Computed values

Within DFT-r2SCAN, terbium iron germanide (TbFe2Ge2) (I4/mmm) is found to have a colour CIELAB (L*) of 73, a colour CIELAB (a*) of 4, a colour CIELAB (b*) of 5 and a colour CIELAB (C*) of 6.

Within r2SCAN+rVV10, calcium silver antimonide (Ca2AgSb) (P4/mmm) is found to have a colour CIELAB (L*) of 70, a colour CIELAB (a*) of 6, a colour CIELAB (b*) of -3 and a colour CIELAB (C*) of 7.

Within r2SCAN+rVV10, intermetallic LaPd2Bi2 (P21/m) is found to have a colour CIELAB (L*) of 76, a colour CIELAB (a*) of -2, a colour CIELAB (b*) of 3 and a colour CIELAB (C*) of 4.

intermetallic Eu2In (Pnma) was studied in DFT-r2SCAN, where its colour CIELAB (L*) equals 75, its colour CIELAB (a*) equals 0.00, its colour CIELAB (b*) equals 4 and its colour CIELAB (C*) equals 4.